| compound | case | theory | remark | Sb-C distance (center to ligand) [Å] | Sb-O distance [Å] | C-Sb-C angle [degrees] | smallest C-Sb-O angle [degrees] | largest C-Sb-O angle [degrees] |
|---|---|---|---|---|---|---|---|---|
| gaseous SbMe2(OiPr)⁻ | doublet, anion of: isopropoxodimethylantimony | ωB97X-D3(BJ) | the ion is at best metastable | 2.164 | 2.287 | 95 | 80 | 86 |